Calculated properties

second intermediate in the aqueous cleavage of the Ti-O bond of Ti(OH)3-OSi(OH)3 (a cluster model of a silicate of Ti) by HF with H3O⁺, 3 further explicit waters, etchant at 1 mol/L, its parts already together, a path on which the metal first binds the new group; at this point: with the bond whole and a new group other than water on the metal | ωB97M-V/SMD//B3LYP-D4 | Ti-O Wiberg bond order (bond to the leaving group) 0.13 | Ti-F Wiberg bond order (new bond) 0.61
first intermediate in the aqueous cleavage of the Ti-O bond of Ti(OH)3-OSi(OH)3 (a cluster model of a silicate of Ti) by F⁻, 3 further explicit waters, etchant at 1 mol/L, a path on which the metal first binds the new group; at this point: with the bond whole and a new group other than water on the metal | ωB97M-V/SMD//B3LYP-D4 | Ti-O Wiberg bond order (bond to the leaving group) 0.87 | Ti-F Wiberg bond order (new bond) 0.60
second intermediate in the aqueous cleavage of the Ti-O bond of Ti(OH)3-OSi(OH)3 (a cluster model of a silicate of Ti) by H3PO4, 3 further explicit waters, etchant at 1 mol/L, a path on which the metal first binds the new group; at this point: with the bond whole and a new group other than water on the metal | ωB97M-V/SMD//B3LYP-D4 | Ti-O Wiberg bond order (bond to the leaving group) 0.99